DFT results

When the $\mathrm{Sn_{In}}$-$\mathrm{Cd_{In}}$ associate in zinc-blende indium phosphide (charge 0, atom: P with 1 Sn at 2.50 Å, 2 In at 2.57 Å and 1 Cd at 2.58 Å, 2.5 Å from the defect) is calculated with r2SCAN, the ground-state partial charge on phosphorus from Bader analysis is -0.81 e and the change in P Bader charge relative to the perfect crystal is 0.01 e.